gaseous Co(SiCl3)(CO)4⁻ (doublet, anion of: tetracarbonyl(trichlorosilyl)cobalt) was studied in ωB97X-D3(BJ), where its Co–Si distance equals 2.237 angstrom, its shortest distance from the central cobalt atom to a ligand carbon atom equals 1.779 angstrom, its longest centre–ligand distance r_max(Co–C) equals 2.082 angstrom, its smallest C–Co–C bond angle equals 89 degrees, its largest angle subtended at Co by two C atoms equals 120 degrees and its C-Co-Si bond angle (min.) equals 88 degrees.
the gas-phase silylation Co(CH2CHCH2)(CO)3 + SiH2Cl2 → Co(SiHCl2)(CO)3 + CH3CHCH2 was studied in ωB97X-D3(BJ), where its newly formed Co–Si bond distance in product 1 equals 2.16 angstrom, its Mayer bond index for the Co-Si bond formed in the first product equals 0.91, its Hirshfeld charge of Co in the first product equals -0.11 e, its H-C distance (new bond, second product) equals 1.10 angstrom and its Mayer bond order (MBO) of the newly formed H–C bond in the second product equals 0.96.